Computed values

reaction CpH* → (Cp)* + H* on Al-terminated D023-ZrAl3(110) by r²SCAN+rVV10//rev-vdW-DF2 (remark: not checked against measurements) -> reaction energy (each species adsorbed separately) -0.28 eV
amorphous SiO2 of ordinary density, built by bond switching, reaction Si-O + HBr → Si-Br + H-O of one molecule with one Si-O bond, lowest found in a search over such bonds by r²SCAN on r²SCAN+rVV10 geometries (remark: the same calculation in r2SCAN+rVV10 missed its lab check on reaction energies; the glass is a bond-switching model) -> reaction energy (from the free gas and the empty glass, negative if favourable) 0.17 eV
dissociation of adsorbed CH3OH into CH2OH* and H* on Rh(211) bearing 1.7 hexafluoroacetylacetonate per nm², 1.78 nm² cell, hfac: hexafluoroacetylacetonate by rev-vdW-DF2 (remark: not checked against measurements; the layer has a lower arrangement that the search missed; the search may have missed a lower arrangement of the layer) -> reaction energy (each species adsorbed separately) -0.08 eV
H-elimination step cyclo[CCHCH(O)CHCH]* → cyclo[CCCHCH(O)CH]* + H* on an Ir(100) slab by optB88-vdW//rev-vdW-DF2 (remark: not checked against measurements) -> reaction energy (each species adsorbed separately) -0.04 eV
surface reaction H2O(ads) + F(ads) → HF(ads) + OH(ads) on Ru(0001) bearing 11.8 preadsorbed F per nm², in-plane cell area 1.02 nm² by optB88-vdW//rev-vdW-DF2 (remark: not checked against measurements; an adsorbed state may be short-lived) -> reaction energy (each species adsorbed separately) 0.48 eV